Computed values

* Ni2V4O9 (space group Cc, #9): r2SCAN+U ΔV/V0 on Li insertion 3.1 %, average open-circuit voltage (OCV) for Li insertion 1.98 V, energy above the convex hull of competing phases when fully loaded with lithium 64 meV/atom, incorporated Li content x (atoms/f.u.) 1, avg. E_bind per interstitial Li atom 1.98 eV
* diuranium pentoxide (U2O5) (space group Pbam, #55): r2SCAN ΔV/V0 on Li insertion 2.3 %, average open-circuit voltage (OCV) for Li insertion 2.05 V, avg. E_bind per interstitial Li atom 2.05 eV, incorporated Li content x (atoms/f.u.) 0.5, energy above the convex hull of competing phases when fully loaded with lithium 50 meV/atom
* Lu2Mo4O15 (space group P2_1/c, #14): r2SCAN+U ΔV/V0 on Li insertion -3.5 %, average open-circuit voltage (OCV) for Li insertion 2.05 V, energy above the convex hull of competing phases when fully loaded with lithium 94 meV/atom, incorporated Li content x (atoms/f.u.) 2, avg. E_bind per interstitial Li atom 2.05 eV
* gadolinium iron borate (GdFe3(BO3)4) (space group P3_121, #152): r2SCAN+U ΔV/V0 on Li insertion 8.3 %, average open-circuit voltage (OCV) for Li insertion 1.77 V, energy above the convex hull of competing phases when fully loaded with lithium 93 meV/atom, incorporated Li content x (atoms/f.u.) 2, avg. E_bind per interstitial Li atom 1.77 eV
* Ca2MoO4 (space group Pbca, #61): r2SCAN+U ΔV/V0 on Li insertion 7.7 %, average open-circuit voltage (OCV) for Li insertion 0.64 V, energy above the convex hull of competing phases when fully loaded with lithium 143 meV/atom, incorporated Li content x (atoms/f.u.) 1, avg. E_bind per interstitial Li atom 0.64 eV